Calculated properties

crystal, space group, system, theory, remark, result
zinc-blende BN, -, "complex formed by a silicon substitutional on boron and a nitrogen vacancy, charge +1, spin 1/2, about Cs symmetry, nucleus: B with 3 N at 1.52 to 1.55 Å, with the most spin, mean of 2 alike", r2SCAN on HSE06 geometries, in a test radical the isotropic part was over 25% off the all-electron value, a_iso(¹¹B) 145 MHz; b(¹¹B) (A∥ = a + 2b) 21.9 MHz
corundum (Al2O3), -, "complex formed by a calcium substitutional on aluminum and a magnesium substitutional on aluminum, charge -1, spin 1/2, about C1 symmetry, nucleus: Al with 6 O at 1.85 to 1.98 Å, 1.85 Å from the atom with the most spin", hybrid DFT (HSE06), the isotropic part lacks core polarization, smallest-magnitude principal component of A(²⁷Al) -10.2 MHz; intermediate-magnitude principal component of A(²⁷Al) -13.1 MHz; largest-magnitude principal value of the ²⁷Al hyperfine tensor -13.4 MHz
pristine (110) surface of rutile SnO2, -, "ordered monolayer of the carboxylic acid C9H18O2 (R-COOH → RCOO* + H*, R = octyl, H* on a surface anion), molecules packed at 2.33 per nm², 1 to a cell", rev-vdW-DF2, this kind of calculation missed its lab check; sensitive to the slab's thickness; such tilts were far too large, chain tilt angle from the surface normal 67 °
surface step Al(CH3)Cl2* → AlCl2* + CH3* on Al-terminated ZrAl3(110) with the D0₂₃ structure, -, -, harmonic transition-state theory on optB88-vdW//rev-vdW-DF2, the same calculation in rev-vdW-DF2 missed its lab check on barriers, "decadic logarithm of the forward rate coefficient in s⁻¹ at 200 °C 8.7; decadic logarithm of the forward rate coefficient in s⁻¹ at 300 °C 9.3; decadic logarithm of the forward rate coefficient in s⁻¹ at 400 °C 9.7; common logarithm of the rate constant of the back reaction in s⁻¹ per site, at 300 °C and unit coverages 11.6; log10 of the reaction probability per gas-surface collision at 300 °C 0.0"
CH3N(CH)CH2* → CH3NCH2* + CH* on Pt(111), -, -, harmonic transition-state theory on RPBE//rev-vdW-DF2, -, "decadic logarithm of the forward rate coefficient in s⁻¹ at 200 °C -3.1; decadic logarithm of the forward rate coefficient in s⁻¹ at 300 °C -0.3; decadic logarithm of the forward rate coefficient in s⁻¹ at 400 °C 1.6; common logarithm of the rate constant of the back reaction in s⁻¹ per site, at 300 °C and unit coverages 1.7"
"bare θ-TaN(0001), ending in Ta", -, "C atom (in C2H6Si; bonded to 3 H and Si, and to Ta of the surface) of reacted SiMe3Cl (split into C2H6Si (on Ta), CH3 (on Ta) and Cl (on Ta)), coverage = 1.12/nm2", r2SCAN on r2SCAN+rVV10 geometries, "the surface is metastable, as it has a lower form; other products may be lower", "ground-state Bader charge of C -0.76 e; final-state Bader charge of C, including the core-hole charge -1.42 e; Bader electrons gained by the adsorbate upon core-hole creation (overestimates the charge transfer) 0.71"
HfO2/SiO2 bilayer on (001) silicon, -, Si atom (bonded to 1 O at 1.69 Å and 3 Si at 2.34 to 2.54 Å; 1.3 Å from the defect's centre; 0.5 Å into the Si from the Si/SiO2 interface at the channel's lower face) at an O vacancy (charge 0; 0.2 Å into the Si from the Si/SiO2 interface at the channel's lower face) in a stack, hybrid DFT (HSE06), one small model of the interface, IAO partial charge on Si in the ground state 0.52 e
CoSi, "P213, cubic", "isolated 0.76 nm thick (111) slab, Cl-covered top face (3 atoms per nm², ordered), Co termination cut 0.71 Å above the next Si layer, opposite face unlike it, 12 atomic planes", DFT (r2SCAN), "this method missed its lab check on elements' work functions; magnetic here, unlike the bulk, perhaps spuriously", work function Φ averaged over both faces 5.06 eV
"WF6* on clean W2N(001) (tetragonal, β-Mo2N prototype)", -, "intact molecule, surface coverage 0.68 nm^-2", r2SCAN+rVV10, "partly dissociated, with a bond stretched by over 18%; the surface is metastable, as it has a lower form", "energy cost of deforming the surface to its adsorbed geometry 0.65 eV; adsorbate contribution to the deformation energy 5.87 eV; E_int between the deformed adsorbate and surface -10.66 eV; ΔEc,nl on adsorption (nonlocal dispersion term) -0.61 eV"
"Si0.5Ge0.5(001)-(2×1) at the Si in-plane lattice parameter (ε = −2.0%), otherwise clean", -, "reaction AsH2* → AsH* + H* (decomposition of an adsorbed fragment; the group's H moves to a surface Si atom that is two bonds from its site, and its As atom bonds to a surface Ge atom that is two bonds from its site) at the two atoms of one dimer (Si-AsH2 and Si-H), in-plane supercell area 2.36 nm²", HSE06-D3(BJ)//r2SCAN+rVV10, "r2SCAN+rVV10 missed its lab check on barriers; a state with two lone dangling bonds may have a lower, spin-polarized form; its electronic state is in doubt; one random arrangement of the alloy; the reference surface relaxed to a lower form", reverse barrier 0.91 eV
bare monoclinic HfO2(-111), -, "Ta atom (bonded to 5 Cl, and to O of the surface) of intact adsorbed TaCl5, coverage 0.76 per nm²", PBEsol ΔSCF on r2SCAN+rVV10 geometries, "its lab check passed, but had no case like this; its calibration, in a metal, may not carry over; less sure for a transition metal in a compound", "EB(Ta 4f7/2) (adsorbate-free surface E_vac = 0, calibrated to one experimental line) 31.45 eV"
bare Mo(110), -, "band of the C-H stretch of CH bonded to two C and three Mo (the lower in wavenumber of 2 such; one mode per cell) at the reacting site after the step Pt(MeCp)Me3 → Pt(MeCp)Me2* + Me*, 1.1 nm² cell", rev-vdW-DF2, "such values missed their lab check in r2SCAN+rVV10; other bonds also changed, which the equation doesn't show; the product may have lower forms", harmonic vibrational wavenumber ν̃ 2838 cm-1
MgZnO2, "Pmc21, orthorhombic", "molybdenum substitutional on zinc, ordered alloy", hybrid DFT (HSE06), less sure for a partly filled d or f shell; a charge may not be stable; the host's gap may be too narrow, transition level ε(+4/+3) measured from the VBM 0.24 eV; transition level ε(+4/+3) measured down from the CBM 3.62 eV
the gas-phase dissociative ionization e⁻ + SiF2(OSiMe3) → SiF2⁺ + OSiMe3 + 2 e⁻, -, -, CCSD(T)//ωB97X-D3(BJ), not checked against measurements, "Eth (thermochemical, 0 K) 14.53 eV"
CuAu-I ordered InGaAs2, P-4m2, "Fe on Ga's site, net spin 5 μB at charge 0 and 4 μB at charge -1", HISS, a lower electronic state was found; such values missed their lab check, "vertical emission energy for radiative electron capture at charge state 0 0.84 eV; vertical optical ionization energy, hole to the valence band, initial charge state 0 0.11 eV"
"thermal ALD of CuAl2 on Al-terminated θ-CuAl2(001) from Cu(hfac)(vtms), then AlH3(N(CH3)3)", -, "doses: 10 Pa for 2 s then 100 Pa for 10 s, with 5 s purges, hfac: hexafluoroacetylacetonate, vtms: vinyltrimethylsilane, SiC5H12", a mean-field microkinetic model on r2SCAN+rVV10//rev-vdW-DF2 (worse than guessing on published processes), "this model missed its lab check; the model has no sink for the precursor's carbon, so any that stays limits growth; some by-products' volatility is assumed; saturation is unsure, as dense layers rebuild the surface; the cycles deposit an excess of the co-reactant's metal, with solid Al2O3 favoured; the co-reactant alone keeps depositing its own metal; not yet steady", net Al atom uptake per ALD cycle at 200 °C 100000 atoms/nm²; net Cu atom uptake per ALD cycle at 200 °C 0.030 atoms/nm²; net Al atom uptake per ALD cycle at 400 °C 1e+07 atoms/nm²; net Cu atom uptake per ALD cycle at 400 °C 0.020 atoms/nm²